Simulation summary

monoclinic (P21/c) ZrO2 with Si on 6.25% of the cation sites and Sn on 6.25% of the cation sites (stress-free, one quasi-random Zr28Si2Sn2O64 cell) was studied in DFT-HSE06 (remark: not checked against measurements; a more distorted form of the stress-free monoclinic phase is lower), where its min(a_pc, b_pc, c_pc) equals 5.114 angstrom, its pseudocubic lattice parameter b_pc, with a_pc ≤ b_pc ≤ c_pc equals 5.117 angstrom and its longest pseudocubic lattice parameter equals 5.374 angstrom.
Within DFT-PBEsol, monoclinic (P21/c) Hf0.5Zr0.5O2 with Ce on 6.25% of the cation sites (clamped to the polar phase's (111) plane at +1% biaxial strain, in its own lowest orientation, one quasi-random Hf15Zr15Ce2O64 cell) (remark: not checked against measurements) is found to have a min(a_pc, b_pc, c_pc) of 4.953 angstrom, a pseudocubic lattice parameter b_pc, with a_pc ≤ b_pc ≤ c_pc of 5.097 angstrom and a longest pseudocubic lattice parameter of 5.317 angstrom.
monoclinic (P21/c) Hf0.5Zr0.5O2 with Er on 12.5% of the cation sites and compensating vacancies on 3.12% of the O sites (stress-free, one quasi-random Hf14Zr14Er4O62 cell) was studied in DFT-r2SCAN (remark: not checked against measurements), where its min(a_pc, b_pc, c_pc) equals 5.176 angstrom, its pseudocubic lattice parameter b_pc, with a_pc ≤ b_pc ≤ c_pc equals 5.220 angstrom and its longest pseudocubic lattice parameter equals 5.334 angstrom.
polar orthorhombic (Pca21) ZrO2 with Sc on 6.25% of the cation sites and compensating vacancies on 1.56% of the O sites (clamped to the polar phase's (111) plane at +2% biaxial strain, in its own lowest orientation, one quasi-random Zr30Sc2O63 cell) was studied in DFT-PBEsol (remark: not checked against measurements), where its min(a_pc, b_pc, c_pc) equals 5.085 angstrom, its pseudocubic lattice parameter b_pc, with a_pc ≤ b_pc ≤ c_pc equals 5.117 angstrom and its longest pseudocubic lattice parameter equals 5.288 angstrom.
tetragonal (P42/nmc) HfO2:Y with Y at a cation-site fraction of 6.25% and compensating V_O at an O-site fraction of 1.56% (clamped to the polar phase's (001) plane at +3% biaxial strain, in its own lowest orientation, one quasi-random Hf30Y2O63 cell) was studied in DFT (LDA) (remark: not checked against measurements; the tetragonal cell is distorted, and is tetragonal only on average), where its min(a_pc, b_pc, c_pc) equals 5.002 angstrom, its pseudocubic lattice parameter b_pc, with a_pc ≤ b_pc ≤ c_pc equals 5.142 angstrom and its longest pseudocubic lattice parameter equals 5.350 angstrom.
antipolar orthorhombic (Pbca) HfO2 with Ca on 3.12% of the cation sites and compensating vacancies on 1.56% of the O sites (clamped to the polar phase's (001) plane at +2% biaxial strain, in its own lowest orientation, one quasi-random Hf31CaO63 cell) was studied in DFT-r2SCAN (remark: not checked against measurements), where its min(a_pc, b_pc, c_pc) equals 4.945 angstrom, its pseudocubic lattice parameter b_pc, with a_pc ≤ b_pc ≤ c_pc equals 5.134 angstrom and its longest pseudocubic lattice parameter equals 5.356 angstrom.
HfO2:Lu,Nb (6.25 and 6.25 cat%, respectively) in the monoclinic P21/c phase (stress-free, one quasi-random Hf28Lu2Nb2O64 cell) was studied in DFT-HSE06 (remark: not checked against measurements), where its min(a_pc, b_pc, c_pc) equals 5.129 angstrom, its pseudocubic lattice parameter b_pc, with a_pc ≤ b_pc ≤ c_pc equals 5.177 angstrom and its longest pseudocubic lattice parameter equals 5.307 angstrom.
tetragonal (P42/nmc) HfO2 with Y on 3.12% of the cation sites and Ta on 3.12% of the cation sites (stress-free, one quasi-random Hf30YTaO64 cell) was studied in DFT-r2SCAN (remark: not checked against measurements; the tetragonal cell has distorted in this method), where its min(a_pc, b_pc, c_pc) equals 5.071 angstrom, its pseudocubic lattice parameter b_pc, with a_pc ≤ b_pc ≤ c_pc equals 5.078 angstrom and its longest pseudocubic lattice parameter equals 5.212 angstrom.
Within DFT (LDA), orthorhombic Hf0.5Zr0.5O2 (space group Pbca, antipolar) (clamped to the polar phase's (111) plane at +2% biaxial strain, in its own lowest orientation, one quasi-random Hf16Zr16O64 cell) (remark: not checked against measurements) is found to have a min(a_pc, b_pc, c_pc) of 5.022 angstrom, a pseudocubic lattice parameter b_pc, with a_pc ≤ b_pc ≤ c_pc of 5.052 angstrom and a longest pseudocubic lattice parameter of 5.236 angstrom.
t-Hf0.5Zr0.5O2 (space group P42/nmc) with 6.25% Sn on cation sites and 1.56% uncompensated V_O per O site (stress-free, one quasi-random Hf15Zr15Sn2O63 cell) was studied in r²SCAN+rVV10 (remark: not checked against measurements), where its min(a_pc, b_pc, c_pc) equals 5.069 angstrom, its pseudocubic lattice parameter b_pc, with a_pc ≤ b_pc ≤ c_pc equals 5.070 angstrom and its longest pseudocubic lattice parameter equals 5.209 angstrom.
Within DFT-PBEsol, tetragonal (P42/nmc) Hf0.5Zr0.5O2:Al with Al at a cation-site fraction of 6.25% and compensating V_O at an O-site fraction of 1.56% (clamped to the polar phase's (001) plane at +1% biaxial strain, in its own lowest orientation, one quasi-random Hf15Zr15Al2O63 cell) (remark: not checked against measurements; the tetragonal cell is distorted, and is tetragonal only on average) is found to have a min(a_pc, b_pc, c_pc) of 5.055 angstrom, a pseudocubic lattice parameter b_pc, with a_pc ≤ b_pc ≤ c_pc of 5.065 angstrom and a longest pseudocubic lattice parameter of 5.283 angstrom.
Ce-substituted ZrO2 with the tetragonal P42/nmc structure and an Ce cation fraction of 6.25% (clamped to the polar phase's (111) plane at 0% biaxial strain, in its own lowest orientation, one quasi-random Zr30Ce2O64 cell) was studied in DFT-r2SCAN (remark: not checked against measurements), where its min(a_pc, b_pc, c_pc) equals 5.114 angstrom, its pseudocubic lattice parameter b_pc, with a_pc ≤ b_pc ≤ c_pc equals 5.118 angstrom and its longest pseudocubic lattice parameter equals 5.253 angstrom.